DFT results

## Fe7Ti3O15 (Cc)
r2SCAN+U results
formation energy per atom: -2.21 eV atom⁻¹

## inverse spinel Ga2MgO4 (P4122, no. 91)
r2SCAN results
mass density: 5.35 g/cm3
signed distance to the hull of all other phases (positive above): -53 meV/atom
atomization energy per atom: 5.07 eV atom⁻¹
observed: Ga2MgO4 (inverse spinel, Fd-3m): density 5.33 g/cm³